DFT results

Q: What does r²SCAN ΔSCF on r²SCAN+rVV10 geometries give for a surface Al atom (bonded to 9 Al, and to Cl of the adsorbate; 0.2 Å above the adsorbate-free surface's top heavy atom) beside the adsorbed product of the step AlCl3 → AlCl2* + Cl* on bare Al(111) (coverage 0.91 per nm²) (remark: its lab check passed, but had no case like this; the product may have lower forms)?
A: The core-level Al 2p3/2 binding energy (from the Fermi level, calibrated to one measured line) is 73.06 eV, the core-level Al 2p3/2 binding-energy shift (relative to the substrate's own line) is 0.41 eV, the initial-state part of the Al 2p3/2 shift (relative to the substrate's own line) is 0.46 eV and the final-state (screening) part of the Al 2p3/2 shift (relative to the substrate's own line) is -0.05 eV.